Task: estimate the SevenNet-0 (machine-learned potential) result for Mg2Y2Cu (100) (#72) (12.7 Å film).
Answer: surface energy per unit area 0.86 J/m^2

Task: estimate the DFT (r2SCAN) result for CaSc4Zn5 (110) (#123) (9.5 Å film).
Answer: surface energy per unit area 1.24 J/m^2